Calculated properties

compound; space group; theory; result
TiCu5; Cmmm; r²SCAN; "average Bader volume per Ti atom 9.7 Å3; average Bader volume per Cu atom 12.9 Å3"
Y8SbP3Te4; R-3m, rhombohedral; r2SCAN+rVV10; "average Bader volume per Y atom 16.3 Å3; average Bader volume per Sb atom 38.9 Å3; average Bader volume per P atom 32.3 Å3; average Bader volume per Te atom 40.1 Å3"
hexagonal gadolinium oxysulfide; P-3m1, trigonal; r²SCAN; "average Bader volume per Gd atom 15.2 Å3; average Bader volume per O atom 14.2 Å3; average Bader volume per S atom 26.9 Å3"
Zn4MnOS4; Cm, monoclinic; r²SCAN; "average Bader volume per Zn atom 12.5 Å3; average Bader volume per Mn atom 13.5 Å3; average Bader volume per O atom 14.4 Å3; average Bader volume per S atom 25.6 Å3"
ScTi2N; Cmmm, orthorhombic; r²SCAN; "average Bader volume per Sc atom 12.3 Å3; average Bader volume per Ti atom 17.7 Å3; average Bader volume per N atom 12.8 Å3"
GdPt2Si; Pnma; r²SCAN; "average Bader volume per Gd atom 15.8 Å3; average Bader volume per Pt atom 21.6 Å3; average Bader volume per Si atom 11.9 Å3"
C11H12F3NO2; P21, monoclinic; r2SCAN+rVV10; "average Bader volume per C atom 8.9 Å3; average Bader volume per H atom 5.7 Å3; average Bader volume per O atom 17.2 Å3; average Bader volume per N atom 12.9 Å3; average Bader volume per F atom 15.7 Å3"
Sc3Cu4Ga7; C2/m; r²SCAN; "average Bader volume per Sc atom 11.6 Å3; average Bader volume per Cu atom 15.3 Å3; average Bader volume per Ga atom 17.6 Å3"
La8Ag2Zn; C2/m; r²SCAN; "average Bader volume per La atom 30.8 Å3; average Bader volume per Ag atom 34.3 Å3; average Bader volume per Zn atom 32.6 Å3"
V2Ru3Ir3; Pm, monoclinic; r²SCAN; "average Bader volume per V atom 8.7 Å3; average Bader volume per Ru atom 14.1 Å3; average Bader volume per Ir atom 16.4 Å3"
La4PtCu3; Pmm2, orthorhombic; r²SCAN; "average Bader volume per La atom 25.2 Å3; average Bader volume per Pt atom 29.8 Å3; average Bader volume per Cu atom 23.7 Å3"
Ca3Ga2Al3; P63/mmc, hexagonal; r²SCAN; "average Bader volume per Ca atom 15.5 Å3; average Bader volume per Ga atom 35.7 Å3; average Bader volume per Al atom 21.0 Å3"
K2PdU3O12; R-3m; r²SCAN; "average Bader volume per K atom 24.5 Å3; average Bader volume per Pd atom 10.7 Å3; average Bader volume per U atom 14.3 Å3; average Bader volume per O atom 16.7 Å3"
RaVOF4; Fdd2, orthorhombic; r2SCAN+U; "average Bader volume per Ra atom 27.1 Å3; average Bader volume per V atom 7.1 Å3; average Bader volume per O atom 15.6 Å3; average Bader volume per F atom 13.9 Å3"
ferric molybdate (Fe2Mo3O12); Pbcn, orthorhombic; r2SCAN+U; "average Bader volume per Fe atom 7.5 Å3; average Bader volume per Mo atom 11.4 Å3; average Bader volume per O atom 17.7 Å3"
La4AuAsTe2; P2/m, monoclinic; r2SCAN+rVV10; "average Bader volume per La atom 24.0 Å3; average Bader volume per Au atom 37.9 Å3; average Bader volume per As atom 35.9 Å3; average Bader volume per Te atom 42.2 Å3"
BaPtGa6; P4/mmm, tetragonal; r²SCAN; "average Bader volume per Ba atom 25.4 Å3; average Bader volume per Pt atom 23.9 Å3; average Bader volume per Ga atom 18.7 Å3"
Ca4MgAl3; Pbcm; r²SCAN; "average Bader volume per Ca atom 16.9 Å3; average Bader volume per Mg atom 18.3 Å3; average Bader volume per Al atom 44.3 Å3"
CaSi7N10; Pc; r²SCAN; "average Bader volume per Ca atom 15.7 Å3; average Bader volume per Si atom 3.2 Å3; average Bader volume per N atom 17.5 Å3"
Mg2PdSn; P4/mmm, tetragonal; r²SCAN; "average Bader volume per Mg atom 6.4 Å3; average Bader volume per Pd atom 30.3 Å3; average Bader volume per Sn atom 34.5 Å3"
PtAl6Si2; P-62m, hexagonal; r²SCAN; "average Bader volume per Pt atom 35.9 Å3; average Bader volume per Al atom 8.6 Å3; average Bader volume per Si atom 28.6 Å3"
Ca2TiTaN4; P2/m, monoclinic; r²SCAN; "average Bader volume per Ca atom 11.1 Å3; average Bader volume per Ti atom 8.0 Å3; average Bader volume per Ta atom 10.3 Å3; average Bader volume per N atom 13.4 Å3"
C17H14O5S; P-1, triclinic; r2SCAN+rVV10; "average Bader volume per C atom 10.1 Å3; average Bader volume per H atom 6.6 Å3; average Bader volume per O atom 16.8 Å3; average Bader volume per S atom 5.8 Å3"
La15GdO24; C2, monoclinic; r²SCAN; "average Bader volume per La atom 20.1 Å3; average Bader volume per Gd atom 16.0 Å3; average Bader volume per O atom 17.1 Å3"
Ba2Zn3; Cmce, orthorhombic; r²SCAN; "average Bader volume per Ba atom 30.7 Å3; average Bader volume per Zn atom 26.5 Å3"
Ti4V9Al11; Cmmm; r²SCAN; "average Bader volume per Ti atom 12.6 Å3; average Bader volume per V atom 14.3 Å3; average Bader volume per Al atom 16.6 Å3"
PbFe3(P2O7)2; P21/c, monoclinic; r2SCAN+U; "average Bader volume per Pb atom 21.4 Å3; average Bader volume per Fe atom 9.7 Å3; average Bader volume per P atom 2.8 Å3; average Bader volume per O atom 14.4 Å3"
Y4As2TeSe; P2/m, monoclinic; r2SCAN+rVV10; "average Bader volume per Y atom 16.1 Å3; average Bader volume per As atom 33.4 Å3; average Bader volume per Te atom 38.7 Å3; average Bader volume per Se atom 33.7 Å3"
Li2ScInCl6; R-3, rhombohedral; r2SCAN+rVV10; "average Bader volume per Li atom 3.6 Å3; average Bader volume per Sc atom 9.5 Å3; average Bader volume per In atom 32.5 Å3; average Bader volume per Cl atom 31.2 Å3"
Fr2PbS2; P21/c; r2SCAN+rVV10; "average Bader volume per Fr atom 44.4 Å3; average Bader volume per Pb atom 31.8 Å3; average Bader volume per S atom 37.8 Å3"
Ba2MgUS6; P21/c; r2SCAN+rVV10; "average Bader volume per Ba atom 26.7 Å3; average Bader volume per Mg atom 5.6 Å3; average Bader volume per U atom 16.9 Å3; average Bader volume per S atom 29.3 Å3"
RuAs4; P-1, triclinic; r²SCAN; "average Bader volume per Ru atom 17.1 Å3; average Bader volume per As atom 19.5 Å3"